{"compound": "Be3ZnRbF9", "space_group": "No. 188", "method": "DFT-r2SCAN", "frequency of the strongest IR mode [1/cm]": 744, "integrated molar absorption coefficient of the strongest IR band [km/mol]": 2151, "total intensity of the IR-active modes [km/mol]": 5167, "maximum polar-mode LO frequency ω_LO [1/cm]": 984}
{"compound": "NbTaBaS6", "space_group": "No. 143", "method": "r2SCAN+rVV10", "barium phonon band centre [1/cm]": 67, "tantalum phonon band centre [1/cm]": 109, "niobium phonon band centre [1/cm]": 171, "sulfur phonon band centre [1/cm]": 242}